Computed values

GGA-PBEsol run on Mg1 S4 Zn3 (space group Pmn21, No. 31), (1 0 0) surface, slab thickness = 5.7 Å finished: mean distance to the nearest neighbour = 2.282 Å, distance between the film's outermost nuclei = 4.212 Å, shortest distance between two atoms = 2.234 Å
GGA-PBE run on TiTaGe2 (space group Amm2), (010) surface, 8.9 Å film finished: work function = 3.78 eV
GGA-PBEsol run on Ga1 Ni2 Zn1, (110) slab, t ≈ 8 Å, outermost Ga atoms replaced with Si finished: density of states within about 0.2 eV of the Fermi level = 0.616 states/eV per atom
r²SCAN run on Si11 Sn1 (space group P-4m2, No. 115), Ga substitutional on Sn (Ga_Sn), substitution level 1/4 finished: lattice constant a = 3.885 Å, lattice constant c = 16.66 Å, mean distance from the doped site to its 4 nearest neighbours = 2.413 Å, change in volume per atom = -0.977 %